Calculated properties

Task: estimate the harmonic transition-state theory on r2SCAN+rVV10//rev-vdW-DF2 result for the reaction CH3C(CH3)NCCHN* → CH3C(CH2)NCCHN* + H* on Co/Si-terminated CoSi(100) (remark: the same calculation in rev-vdW-DF2 missed its lab check on barriers; the slab's lower magnetic state isn't used).
Answer: log10 of the forward rate coefficient in s⁻¹ at 200 °C 7.3, log10 of the forward rate coefficient in s⁻¹ at 300 °C 8.3, log10 of the forward rate coefficient in s⁻¹ at 400 °C 8.9 and log₁₀(k_−1/s⁻¹), reverse step, per site with θ = 1 for each reacting adsorbate, T = 300 °C 9.0

Q: What does PBEsol (partly with r2SCAN force constants) + T-matrix and Boltzmann transport give for Br on O's site in α-Al2O3 in R-3c (charge +1, no free-carrier scattering, averaged over directions) (remark: the same calculation in r2SCAN missed its lab check on dopants that give free carriers; the defect's scattering is probably a little low)?
A: The κL at 300 K with 1 × 10¹⁷ defects/cm³ is 36.4 W m-1 K-1, the lattice thermal conductivity at 300 K for a defect concentration of 1 × 10¹⁸ cm⁻³ is 36.3 W m-1 K-1, the κ_lat(300 K) at a defect concentration of 1×10¹⁹ cm⁻³ is 34.8 W m-1 K-1, the lattice thermal conductivity at 300 K for a defect concentration of 1 × 10²⁰ cm⁻³ is 26.7 W m-1 K-1 and the lattice part of the thermal conductivity at 300 K with 1 × 10²¹ defects per cm³ is 13.4 W m-1 K-1.

Task: estimate the DFT (PBEsol) result for an O vacancy in a stack of amorphous Al2O3 between TiN(001) electrodes (2.0 Å from the electrode's outer plane at interface 2, at a site bonded to 2 Al + 1 Ti, 8.6×10¹³ per cm²) (remark: one site in one model).
Answer: Bader electron transfer from the defect to the electrode 0.41

Task: estimate the optB88-vdW//rev-vdW-DF2 result for the reaction CHNH2* → NH2* + CH* on Mo(321) (remark: not checked against measurements).
Answer: energy of reaction with all species adsorbed separately -1.64 eV

Task: estimate the r2SCAN-D4//ωB97X-D3(BJ) result for the gas-phase dissociative electron attachment e⁻ + BCl2(Me-amd) → BCl2 + Me-amd⁻ (Me-amd: N,N'-dimethylacetamidinato) (remark: not checked against measurements).
Answer: thermochemical threshold at 0 K 3.36 eV

Task: estimate the r2SCAN meta-GGA result for a Ge dangling bond (backed by three Ge) near the interface of Al2O3 on Ge(001) (0.6 Å into the Ge from interface 2, the lower (001) face of Ge against Al2O3, total charge +1, reaction: Ge-H + H in a bond of the channel → bare Ge + H2) (remark: one path at one site in one model; an end point may not be fully relaxed; the path dips below its start; the reactants have a lower arrangement; not checked against measurements).
Answer: energy of the reaction's starting structure, taking an isolated uncharged dangling bond plus free H2 plus a hole at the germanium valence-band top as zero 0.69 eV

Q: What does RPBE on rescaled rev-vdW-DF2 geometries give for Mo in place of one Si atom 0.4 Å below the Si-terminated TaSi2(10-12) surface (remark: the same calculation in rev-vdW-DF2 missed its lab check on pure metals)?
A: The E_sub (Mo replacing Si, solid Mo and Si as references) is 2.07 eV and the segregation energy ΔE_seg referenced to a like site 4.2 Å beneath the surface (negative values favour this site) is 0.03 eV.

Task: estimate the PBE0-D3(BJ) result for gaseous PMe2(tBu).
Answer: shortest centre–ligand P–C bond length 1.840 Å, largest P-C separation between central P and a ligand C 1.879 Å, IAO charge on the central P 0.53 e and QTAIM charge on the central P 1.47 e

Task: estimate the PBE0-D3(BJ) result for gaseous Al(C2H5)2(MeCp).
Answer: shortest Al–C(ligand) distance from the central Al 1.980 Å, r_max(Al–C) between the central atom and its ligands 2.331 Å, intrinsic atomic orbital (IAO) charge on the central Al 1.12 e and Bader charge of the central Al atom 2.31 e

Q: What does r2SCAN+rVV10 give for the reaction Si-O + H2O → Si-OH + H-O of one molecule with one Si-O bond in Hf2Si2O5N2 (amorphous) (transition-state structure at a typical bond of length 1.59 Å, where the Si under attack has 4 O neighbors and the departing O has 1 Si and 1 Hf, at 129° to the bond) (remark: a learned potential made the glass; the attacked bond doesn't fully break)?
A: The Bader charge on the attacked Si atom is 3.24 e, the net Bader charge on the departing O is -1.43 e, the Bader charge of the oxygen from the molecule is -1.43 e and the QTAIM charge of the transferred H atom is 0.61 e.

Task: estimate the RPBE//r2SCAN+rVV10 result for the reaction GeCl4(g) → GeCl3* + Cl* (dissociative adsorption) at two neighbouring top atoms (bare Si and bare Si) on otherwise H-covered Si(111) (1.15 nm² cell) (remark: r2SCAN+rVV10 missed its lab check on barriers).
Answer: activation energy from the adsorbed state -0.01 eV, transition state energy with respect to the isolated reactants 0.21 eV, backward reaction barrier 2.49 eV and max(Ej − Ei) over all states i and later states j of the reaction path 0.22 eV

Task: estimate the ωB97X-D3(BJ) result for the post-reactive complex for Si(CH3)3(OCH3) + Si(O)(OSiH3)3 → Si(CH3)3(OCH2) + Si(OH)(OSiH3)3 (gas phase) (doublet; second reactant: a molecular model of a non-bridging oxygen, which is an Si-O radical; surface modeled: silica).
Answer: C–H distance (bond broken in the reaction) 2.13 Å, C-H MBO (bond broken on reaction) 0.13, O-H bond distance (bond that forms during the reaction) 0.97 Å and Mayer bond order of the new O–H bond made by the reaction 0.89

Q: What does a collision-limit estimate on ωB97M(2)//PBE0-D3(BJ) give for the gas-phase reaction Sc(hmds)3 → Sc(hmds)2 + hmds (hmds: bis(trimethylsilyl)amido) (remark: not checked against measurements)?
A: The log10(k∞,max/s⁻¹) at 200 °C is -30.6, the log10(k∞,max/s⁻¹) at 300 °C is -21.3 and the log10(k∞,max/s⁻¹) at 400 °C is -14.8.

Task: estimate the r2SCAN meta-GGA result for an O atom (bonded to 3 Ga; 3.49 Å from the defect) at interstitial H (charge +1; as a hydroxyl; nearest metals Ga at 2.2 Å, Ga at 2.3 Å, Ga at 2.6 Å, Ga at 2.9 Å and Ga at 2.9 Å) in a-Ga2O3 (remark: such values missed their lab check; a learned potential made the glass; includes a lasting rearrangement of the glass).
Answer: C_Q (e²qQ/h) of ¹⁷O 4.80 MHz and η (EFG) 0.26

Q: What does r2SCAN meta-GGA give for an O atom (bonded to 1 In, 1 Ga and 1 Zn; 3.61 Å from the defect) at an O vacancy holding one H (charge +1; as H on metal; the missing O was bonded to 2 In and 2 Zn; nearest metals Zn at 1.8 Å, Zn at 2.0 Å, In at 2.3 Å, In at 2.6 Å and Ga at 3.4 Å) in amorphous InGaZnO_x (In/Ga/Zn molar ratio 2/1/1) (remark: not checked against measurements; a learned potential made the glass; without the cell's charged background, about 0.2 eV higher per unit of positive charge; with the core hole its sign may differ)?
A: The ΔEB(O 1s, initial state) with respect to the pristine-film O average is -0.16 eV and the O 1s binding energy shift in the initial-state approximation, relative to the same atom without the defect is -0.02 eV.

Task: estimate the scalar-relativistic r2SCAN result for an isolated system of two neutral palladium atoms (lowest state found, referenced to the free atoms) (remark: not checked against measurements).
Answer: E_int at R = 0.35 Å 8368.0 eV, E_int at R = 0.4 Å 5733.2 eV, E_int at R = 0.45 Å 4095.8 eV, E_int at R = 0.5 Å 3025.9 eV, E_int at R = 0.6 Å 1726.1 eV and E_int at R = 0.7 Å 990.5 eV

Task: estimate the r2SCAN meta-GGA result for titanium mononitride in Fm-3m, cubic (stretched along [110], otherwise unconstrained) (remark: not checked against measurements; approximate; only a few wavevectors were tested).
Answer: soft-phonon-limited theoretical strength (true stress) 41.8 GPa and tensile engineering strain at first instability 12.5 %

Q: What does scalar-relativistic PBE0 give for the Ar–Hg pair (neutral atoms, isolated) (lowest state found, referenced to the free atoms) (remark: not checked against measurements)?
A: The E_int at R = 2.2 Å is 2.423 eV, the E_int at R = 2.4 Å is 1.314 eV, the E_int at R = 2.6 Å is 0.710 eV, the E_int at R = 2.8 Å is 0.378 eV, the E_int at R = 3 Å is 0.196 eV and the E_int at R = 3.25 Å is 0.080 eV.

Q: What does r2SCAN+rVV10 give for one Cr atom on a free-standing 1H-WSe2 sheet with an O impurity on one Se site of the upper surface (in its adsorbed configuration, reached from the upper face) (remark: this method missed its lab check)?
A: The Δz from the sheet mid-plane (positive upward) is 2.98 Å.

Task: estimate the r2SCAN-D4/SMD//B3LYP-D4 result for the aqueous cleavage of the Sn-O bond of Sn(OH)3-OGa(OH)2(H2O) (a cluster model of an oxide of In, Ga, Zn or Sn, such as IGZO or ITO) by OH⁻ (3 further explicit waters, etchant at 1 mol/L, hydrolysis) (remark: this method missed its lab check; includes the metal's uptake of water; the metal may hold too few waters; forms with a further bridge, which can be much lower, were left out).
Answer: ΔG(separated reactants → reactant complex) at 25 °C -125.6 kJ mol⁻¹, transition-state Gibbs energy with respect to the separated reactants (Sn–O scission, 25 °C) -79.7 kJ mol⁻¹ and Gibbs free energy change from the separated reactants to the product complex at 25 °C -109.0 kJ mol⁻¹

Q: What does RPBE//rev-vdW-DF2 give for adsorbed atomic O on (111)-oriented rhodium precovered with 1.9 × 10¹⁴ EtCp ligands/cm² (surface cell area 1.57 nm²) (remark: the same calculation in rev-vdW-DF2 missed its lab check on clean surfaces)?
A: The E_form using H2O gas and H2 gas as references is 0.48 eV.

Q: What does ωB97M-V/C-PCM//B3LYP-D4 give for the aqueous cleavage of the Si-O bond of Si(CH3)-O at a corner of the cage Si4O6, whose other corners bear H (a cluster model of a low-k organosilicate) by OH⁻ (3 added explicit waters, c(etchant) = 1 mol/L, direct no-adduct path instead of the lowest path located) (remark: this method missed its lab check)?
A: The Gibbs free energy of activation ΔG‡ at 25 °C for the greatest climb from the reactants or any previously reached minimum is 72.5 kJ mol⁻¹.

Q: What does B2GP-PLYP-D3(BJ)//ωB97X-D3(BJ) give for the GeCl3⁻ + I dissociation channel of electron attachment to an isolated GeCl3I molecule (remark: not checked against measurements)?
A: The thermochemical threshold at 0 K is -1.24 eV.

Task: estimate the ωB97M-V/SMD//B3LYP-D4 result for the aqueous cleavage of the Si-C bond of Si(OH)3-C≡CH (a cluster model of a low-k film, as made or after a plasma) by acid hydrolysis with H3O⁺ (microsolvated by 3 extra waters, 1 mol/L etchant, associative route) (remark: this method missed its lab check; probably too high, as the hydronium must stay beside the bond).
Answer: electronic energy of the reactant complex relative to the isolated reactants -39.2 kJ mol⁻¹, relative electronic energy of TS1 (Si–O bond forming, separated reactants = 0) 1.7 kJ mol⁻¹, electronic energy change on forming the intermediate adduct from the isolated reactants -10.9 kJ mol⁻¹, electronic energy at the second saddle point (breaking Si···C bond, 3 transfers of H) with the separated reactants taken as zero 83.6 kJ mol⁻¹ and electronic energy of the post-reactive complex measured from the reactants at infinite separation -88.3 kJ mol⁻¹

Q: What does r2SCAN + T-matrix and Boltzmann transport give for a gallium dopant on an indium site in bixbyite indium sesquioxide in Ia-3, cubic (In position of site symmetry S6, defect charge +2, defect density 1E20/cm³, 300 K, BTE-RTA, electron-phonon scattering not included) (remark: this method missed its lab check on dopants that give free carriers; the defect's scattering is probably a little low; rough, as an atom is too loosely held to be harmonic)?
A: The 50% accumulation frequency of the lattice thermal conductivity is 1.2 THz and the phonon MFP at 50% thermal conductivity accumulation is 170 nm.

Q: What does optB88-vdW//r2SCAN+rVV10 give for the reaction Hf(OtBu)4 → C16H35HfO4* + H* (by C-H scission; Hf(OtBu)4 = tetrakis(tert-butoxo)hafnium) at a full inhibitor layer of ethanol (bound by EtOH → C2H5O* + ½ H2; 5.7 per nm²), less one molecule per cell, on clean (0001) surface of ruthenium (1.57 nm² supercell) (remark: not checked against measurements; an unconfirmed saddle; the inhibitors move aside, over an unknown barrier)?
A: The TS energy relative to separated reactants is 0.16 eV, the activation barrier from the adsorbed state is 1.33 eV and the increase in TS energy caused by the inhibitor, relative to the uninhibited surface, each at its best site is 1.88 eV.

Task: estimate the optB86b-vdW on r2SCAN geometries result for solute Si atoms in tungsten monocarbide in P-6m2, hexagonal (chemical potentials bounded by the elemental phases or spontaneous vacancy formation, competing compounds not considered) (remark: the same calculation in r2SCAN missed its lab check).
Answer: equilibrium activation energy for diffusion by the W vacancy mechanism, relative to its most stable site (W-rich limit) 10.53 eV, W-rich equilibrium activation enthalpy of diffusion via V_C, with its most stable site as the zero of energy 5.31 eV, C-rich equilibrium activation enthalpy of diffusion via V_W, with its most stable site as the zero of energy 9.06 eV and equilibrium activation energy for diffusion by the C vacancy mechanism, relative to its most stable site (C-rich limit) 5.80 eV

Q: What does B2GP-PLYP-D3(BJ)//ωB97X-D3(BJ) give for the GeO + F⁺ + 2e⁻ channel in the electron ionization of gas-phase GeOF (remark: not checked against measurements)?
A: The thermochemical threshold at 0 K is 19.66 eV.

Q: What does LAK on r2SCAN geometries give for an O atom (bonded to 1 In, 1 Ga and 2 Zn; 3.82 Å from the defect) at an O vacancy (charge 0; the missing O was bonded to 1 In and 3 Zn; nearest metals In at 1.6 Å, Zn at 1.8 Å, Zn at 2.3 Å, Zn at 2.4 Å and Ga at 3.6 Å) in amorphous InGaZnO_x (In/Ga/Zn molar ratio 1/1/2) (remark: such values missed their lab check; a learned potential made the glass)?
A: The C_Q (e²qQ/h) of ¹⁷O is 1.91 MHz.

Q: What does G0W0@r2SCAN on r2SCAN+rVV10 geometries give for wurtzite ZnO ((0001) film at +2% biaxial strain) (remark: the same calculation in HSE06 missed its lab check; an electronic state is unsure)?
A: The calculated bandgap energy is 3.08 eV.

Task: estimate the RPBE on rescaled rev-vdW-DF2 geometries result for upward diffusion of subsurface hydrogen at the Ni/Si-terminated (111) facet of NiSi (axes b < a < c, the most weakly bound atom of an adsorbed layer of 10.4 H atoms/nm² (8 per cell), with the others left on the surface, from its most stable site up to 2.15 Å deep to that on the surface) (remark: not checked against measurements).
Answer: overall classical barrier height (ZPE excluded) 0.09 eV

Q: What does ωB97M-V/SMD//B3LYP-D4 give for the fourth transition state in the aqueous cleavage of the Si-N bond of Si(NH2)(OH)2-N(SiH3)2 (a cluster model of silicon nitride) by acid hydrolysis with H3O⁺ (3 further explicit waters, etchant at 1 mol/L, associative path; at this point: Si-N breaks)?
A: The Si-N Wiberg bond order (bond to the leaving group) is 0.22, the IAO partial charge of the central Si is 1.87 e and the IAO charge on the leaving N is -1.13 e.